NiPd4Al5 intermetallic (P4/mmm, no. 123) by DFT (r2SCAN) => plasma energy 7.37 eV, rms Fermi velocity ⟨v_F²⟩^(1/2) 9.50 ×10⁵ m/s, product of resistivity and mean free path 8.80 ×10⁻¹⁶ Ω m², lowest free-carrier plasma energy 6.93 eV, maximum plasma energy ħω_p 7.58 eV, electrical resistivity times electron mean free path (ρ·λ) for transport along the best axis 8.31 ×10⁻¹⁶ Ω m²
La3MgRh (C2/m) by DFT (r2SCAN) => plasma energy 2.73 eV, rms Fermi velocity ⟨v_F²⟩^(1/2) 3.20 ×10⁵ m/s, product of resistivity and mean free path 22.4 ×10⁻¹⁶ Ω m², lowest free-carrier plasma energy 2.35 eV, maximum plasma energy ħω_p 3.17 eV, electrical resistivity times electron mean free path (ρ·λ) for transport along the best axis 16.5 ×10⁻¹⁶ Ω m²
dizirconium carbide (Zr2C) (Pnma, no. 62) by DFT (r2SCAN) => plasma energy 2.98 eV, rms Fermi velocity ⟨v_F²⟩^(1/2) 2.90 ×10⁵ m/s, product of resistivity and mean free path 17.9 ×10⁻¹⁶ Ω m², lowest free-carrier plasma energy 2.61 eV, maximum plasma energy ħω_p 3.52 eV, electrical resistivity times electron mean free path (ρ·λ) for transport along the best axis 14.1 ×10⁻¹⁶ Ω m²
MgPtAsO6 (P-31c) by DFT (r2SCAN) => plasma energy 1.38 eV, rms Fermi velocity ⟨v_F²⟩^(1/2) 1.45 ×10⁵ m/s, product of resistivity and mean free path 40.0 ×10⁻¹⁶ Ω m², lowest free-carrier plasma energy 1.20 eV, maximum plasma energy ħω_p 1.69 eV, electrical resistivity times electron mean free path (ρ·λ) for transport along the best axis 27.5 ×10⁻¹⁶ Ω m²
Zr2CoNi intermetallic (P-1, no. 2) by DFT (r2SCAN) => plasma energy 3.72 eV, rms Fermi velocity ⟨v_F²⟩^(1/2) 3.20 ×10⁵ m/s, product of resistivity and mean free path 12.4 ×10⁻¹⁶ Ω m², lowest free-carrier plasma energy 3.43 eV, maximum plasma energy ħω_p 3.89 eV, electrical resistivity times electron mean free path (ρ·λ) for transport along the best axis 11.4 ×10⁻¹⁶ Ω m²
manganese tetraboride (MnB4) (Pnnm, no. 58) by DFT (r2SCAN) => plasma energy 2.52 eV, rms Fermi velocity ⟨v_F²⟩^(1/2) 5.66 ×10⁵ m/s, product of resistivity and mean free path 46.1 ×10⁻¹⁶ Ω m², lowest free-carrier plasma energy 1.52 eV, maximum plasma energy ħω_p 3.06 eV, electrical resistivity times electron mean free path (ρ·λ) for transport along the best axis 32.1 ×10⁻¹⁶ Ω m²
ScGe (Pnma) by DFT (r2SCAN) => plasma energy 3.74 eV, rms Fermi velocity ⟨v_F²⟩^(1/2) 4.94 ×10⁵ m/s, product of resistivity and mean free path 17.6 ×10⁻¹⁶ Ω m², lowest free-carrier plasma energy 2.08 eV, maximum plasma energy ħω_p 5.50 eV, electrical resistivity times electron mean free path (ρ·λ) for transport along the best axis 8.14 ×10⁻¹⁶ Ω m²
Y8P3Te4S (R-3m, no. 166) by r2SCAN+rVV10 => plasma energy 3.22 eV, rms Fermi velocity ⟨v_F²⟩^(1/2) 5.30 ×10⁵ m/s, product of resistivity and mean free path 27.2 ×10⁻¹⁶ Ω m², lowest free-carrier plasma energy 2.16 eV, maximum plasma energy ħω_p 3.64 eV, electrical resistivity times electron mean free path (ρ·λ) for transport along the best axis 21.8 ×10⁻¹⁶ Ω m²
calcium nickel arsenide (Ca2NiAs2) (C2/m, no. 12) by DFT (r2SCAN) => plasma energy 2.60 eV, rms Fermi velocity ⟨v_F²⟩^(1/2) 3.54 ×10⁵ m/s, product of resistivity and mean free path 28.8 ×10⁻¹⁶ Ω m², lowest free-carrier plasma energy 1.05 eV, maximum plasma energy ħω_p 3.88 eV, electrical resistivity times electron mean free path (ρ·λ) for transport along the best axis 15.4 ×10⁻¹⁶ Ω m²
NiI2F2 (Cmmm, no. 65) by r2SCAN+U+rVV10 => plasma energy 4.53 eV, rms Fermi velocity ⟨v_F²⟩^(1/2) 5.09 ×10⁵ m/s, product of resistivity and mean free path 16.3 ×10⁻¹⁶ Ω m², lowest free-carrier plasma energy 2.25 eV, maximum plasma energy ħω_p 7.16 eV, electrical resistivity times electron mean free path (ρ·λ) for transport along the best axis 8.34 ×10⁻¹⁶ Ω m²
FeRh2Pd intermetallic (R-3m, no. 166) by DFT (r2SCAN) => plasma energy 6.04 eV, rms Fermi velocity ⟨v_F²⟩^(1/2) 3.85 ×10⁵ m/s, product of resistivity and mean free path 6.05 ×10⁻¹⁶ Ω m², lowest free-carrier plasma energy 4.08 eV, maximum plasma energy ħω_p 6.82 eV, electrical resistivity times electron mean free path (ρ·λ) for transport along the best axis 4.92 ×10⁻¹⁶ Ω m²
CaLa2ScTe4 (P2/m) by r2SCAN+rVV10 => plasma energy 3.66 eV, rms Fermi velocity ⟨v_F²⟩^(1/2) 5.20 ×10⁵ m/s, product of resistivity and mean free path 20.5 ×10⁻¹⁶ Ω m², lowest free-carrier plasma energy 3.46 eV, maximum plasma energy ħω_p 3.78 eV, electrical resistivity times electron mean free path (ρ·λ) for transport along the best axis 19.3 ×10⁻¹⁶ Ω m²
LaMg2Ag4 intermetallic (I4/mmm, no. 139) by DFT (r2SCAN) => plasma energy 4.90 eV, rms Fermi velocity ⟨v_F²⟩^(1/2) 5.86 ×10⁵ m/s, product of resistivity and mean free path 13.1 ×10⁻¹⁶ Ω m², lowest free-carrier plasma energy 4.76 eV, maximum plasma energy ħω_p 5.16 eV, electrical resistivity times electron mean free path (ρ·λ) for transport along the best axis 11.3 ×10⁻¹⁶ Ω m²
manganese rhodium germanide (MnRhGe) (P6_3/mmc, no. 194) by DFT (r2SCAN) => plasma energy 5.98 eV, rms Fermi velocity ⟨v_F²⟩^(1/2) 6.92 ×10⁵ m/s, product of resistivity and mean free path 9.84 ×10⁻¹⁶ Ω m², lowest free-carrier plasma energy 5.79 eV, maximum plasma energy ħω_p 6.34 eV, electrical resistivity times electron mean free path (ρ·λ) for transport along the best axis 8.22 ×10⁻¹⁶ Ω m²
CaLaPtZn (Amm2) by DFT (r2SCAN) => plasma energy 3.09 eV, rms Fermi velocity ⟨v_F²⟩^(1/2) 4.17 ×10⁵ m/s, product of resistivity and mean free path 23.7 ×10⁻¹⁶ Ω m², lowest free-carrier plasma energy 2.94 eV, maximum plasma energy ħω_p 3.25 eV, electrical resistivity times electron mean free path (ρ·λ) for transport along the best axis 21.4 ×10⁻¹⁶ Ω m²
nickel arsenide (Ni12As5) (I4/m, no. 87) by DFT (r2SCAN) => plasma energy 3.03 eV, rms Fermi velocity ⟨v_F²⟩^(1/2) 2.71 ×10⁵ m/s, product of resistivity and mean free path 16.0 ×10⁻¹⁶ Ω m², lowest free-carrier plasma energy 2.73 eV, maximum plasma energy ħω_p 3.56 eV, electrical resistivity times electron mean free path (ρ·λ) for transport along the best axis 11.1 ×10⁻¹⁶ Ω m²
Y3MnAu5 intermetallic (R-3, no. 148) by DFT (r2SCAN) => plasma energy 1.90 eV, rms Fermi velocity ⟨v_F²⟩^(1/2) 2.33 ×10⁵ m/s, product of resistivity and mean free path 34.6 ×10⁻¹⁶ Ω m², lowest free-carrier plasma energy 1.77 eV, maximum plasma energy ħω_p 2.14 eV, electrical resistivity times electron mean free path (ρ·λ) for transport along the best axis 29.2 ×10⁻¹⁶ Ω m²
Ti2VIr3 intermetallic (Pmmm, no. 47) by DFT (r2SCAN) => plasma energy 3.60 eV, rms Fermi velocity ⟨v_F²⟩^(1/2) 2.99 ×10⁵ m/s, product of resistivity and mean free path 12.4 ×10⁻¹⁶ Ω m², lowest free-carrier plasma energy 2.66 eV, maximum plasma energy ħω_p 4.17 eV, electrical resistivity times electron mean free path (ρ·λ) for transport along the best axis 9.55 ×10⁻¹⁶ Ω m²
HfNb3C2As2 (P3m1) by DFT (r2SCAN) => plasma energy 3.86 eV, rms Fermi velocity ⟨v_F²⟩^(1/2) 5.84 ×10⁵ m/s, product of resistivity and mean free path 20.0 ×10⁻¹⁶ Ω m², lowest free-carrier plasma energy 3.82 eV, maximum plasma energy ħω_p 3.94 eV, electrical resistivity times electron mean free path (ρ·λ) for transport along the best axis 19.0 ×10⁻¹⁶ Ω m²
barium palladium silver germanide (Ba2Pd4AgGe3) (P-4m2, no. 115) by DFT (r2SCAN) => plasma energy 4.09 eV, rms Fermi velocity ⟨v_F²⟩^(1/2) 5.21 ×10⁵ m/s, product of resistivity and mean free path 15.8 ×10⁻¹⁶ Ω m², lowest free-carrier plasma energy 2.75 eV, maximum plasma energy ħω_p 4.62 eV, electrical resistivity times electron mean free path (ρ·λ) for transport along the best axis 12.4 ×10⁻¹⁶ Ω m²
Ga3Al5 intermetallic (Cmmm, no. 65) by DFT (r2SCAN) => plasma energy 11.51 eV, rms Fermi velocity ⟨v_F²⟩^(1/2) 15.0 ×10⁵ m/s, product of resistivity and mean free path 5.80 ×10⁻¹⁶ Ω m², lowest free-carrier plasma energy 11.43 eV, maximum plasma energy ħω_p 11.64 eV, electrical resistivity times electron mean free path (ρ·λ) for transport along the best axis 5.72 ×10⁻¹⁶ Ω m²
LaAg3Au intermetallic (P2_1/m, no. 11) by DFT (r2SCAN) => plasma energy 3.94 eV, rms Fermi velocity ⟨v_F²⟩^(1/2) 4.78 ×10⁵ m/s, product of resistivity and mean free path 16.8 ×10⁻¹⁶ Ω m², lowest free-carrier plasma energy 3.36 eV, maximum plasma energy ħω_p 4.56 eV, electrical resistivity times electron mean free path (ρ·λ) for transport along the best axis 13.7 ×10⁻¹⁶ Ω m²
Sr2BiF2 (I4/mmm) by DFT (r2SCAN) => plasma energy 4.34 eV, rms Fermi velocity ⟨v_F²⟩^(1/2) 11.0 ×10⁵ m/s, product of resistivity and mean free path 28.6 ×10⁻¹⁶ Ω m², lowest free-carrier plasma energy 0.11 eV, maximum plasma energy ħω_p 5.32 eV, electrical resistivity times electron mean free path (ρ·λ) for transport along the best axis 19.1 ×10⁻¹⁶ Ω m²
LaRh3Cu2 (P6/mmm) by DFT (r2SCAN) => plasma energy 3.11 eV, rms Fermi velocity ⟨v_F²⟩^(1/2) 2.85 ×10⁵ m/s, product of resistivity and mean free path 15.9 ×10⁻¹⁶ Ω m², lowest free-carrier plasma energy 3.11 eV, maximum plasma energy ħω_p 3.13 eV, electrical resistivity times electron mean free path (ρ·λ) for transport along the best axis 14.8 ×10⁻¹⁶ Ω m²